r2SCAN predicts that CaCoGa2 (space group Cmcm) has a net magnetization of 0.00 Bohr magnetons per atom.
r2SCAN predicts that Ba3MgPu2O9 (space group P-3m1) has a net magnetization of 0.00 Bohr magnetons per atom.
r2SCAN+U predicts that CsTiVF6 (space group Imma) has a net magnetization of 0.44 Bohr magnetons per atom.
r2SCAN predicts that Y3Sc3CoIn2 (space group P-62m) has a net magnetization of 0.24 Bohr magnetons per atom.
r2SCAN+rVV10 predicts that KAg2RuBr8 (space group P-1) has a net magnetization of 0.00 Bohr magnetons per atom.
r2SCAN predicts that Co2Ge3 (space group C2/c) has a net magnetization of 0.03 Bohr magnetons per atom.
r2SCAN+U gives barium iron tantalate (space group Fm-3m) a net magnetization of 0.00 Bohr magnetons per atom.
r2SCAN gives CePd2In (space group P63/mmc) a net magnetization of 0.00 Bohr magnetons per atom.